When Ru2Co (P-62m) is calculated with r2SCAN meta-GGA, the phonon-induced electrical resistivity parallel to the basal plane at room temperature is 34.87 μΩ-cm, the c-axis ρe-ph at room temperature is 20.24 μΩ-cm, the electron-phonon mass enhancement parameter λ is 0.531 and the electron mean free path at room temperature is 3.457 nm.
We ran r2SCAN meta-GGA on V2GaC (R3m, #160) (lattice fixed to that of Ta2GaC) and found that its phonon-induced electrical resistivity parallel to the basal plane at room temperature is 39.10 μΩ-cm, its c-axis ρe-ph at room temperature is 113.9 μΩ-cm, its electron-phonon mass enhancement parameter λ is 0.460 and its electron mean free path at room temperature is 3.123 nm.
When Ag2Ni3In (R-3m, #166) is calculated with DFT (PBEsol) (remark: doubtful), the phonon-induced electrical resistivity parallel to the basal plane at room temperature is 20.27 μΩ-cm.
We ran r2SCAN meta-GGA on MgTaAu2 (P4/mmm, #123) (lattice fixed to that of MgTaIr2) and found that its phonon-induced electrical resistivity parallel to the basal plane at room temperature is 12.77 μΩ-cm, its c-axis ρe-ph at room temperature is 18.61 μΩ-cm, its electron-phonon mass enhancement parameter λ is 0.555 and its electron mean free path at room temperature is 6.787 nm.
We ran r2SCAN meta-GGA on HfTa2Nb3N6 (P-6m2, #187) and found that its phonon-induced electrical resistivity parallel to the basal plane at room temperature is 26.39 μΩ-cm, its electron-phonon mass enhancement parameter λ is 0.224 and its electron mean free path at room temperature is 11.97 nm.
When PdNiGe (P4/nmm) is calculated with r2SCAN meta-GGA, the phonon-induced electrical resistivity parallel to the basal plane at room temperature is 11.39 μΩ-cm, the c-axis ρe-ph at room temperature is 12.21 μΩ-cm, the electron-phonon mass enhancement parameter λ is 0.122 and the electron mean free path at room temperature is 25.23 nm.
We ran DFT (PBEsol) on AgLaSn (I4/mmm, #139) and found that its phonon-induced electrical resistivity parallel to the basal plane at room temperature is 123.7 μΩ-cm, its c-axis ρe-ph at room temperature is 88.62 μΩ-cm, its electron-phonon mass enhancement parameter λ is 0.659 and its electron mean free path at room temperature is 1.900 nm.
When Ni2SnSb (P-6m2, #187) (+2.4% biaxial strain parallel to (0001)) is calculated with r2SCAN meta-GGA, the phonon-induced electrical resistivity parallel to the basal plane at room temperature is 6.012 μΩ-cm, the c-axis ρe-ph at room temperature is 15.99 μΩ-cm, the electron-phonon mass enhancement parameter λ is 0.264 and the electron mean free path at room temperature is 13.66 nm.